compound & system & theory & remark & WF shift vs. uncoated substrate [eV] \\
\hline
clean aluminum (111) surface & ordered monolayer of the carboxylic acid C7H5F9O2 (R-COOH → RCOO* + ½ H2, R = 1H,1H,2H,2H-perfluorohexyl), Γ = 2.42 molecules nm⁻², 1/cell & optB88-vdW on rev-vdW-DF2 geometries & this kind of calculation missed its lab check; such changes were mostly too negative; noisy by about 0.05 eV; a thicker slab binds a little more weakly & -0.75 \\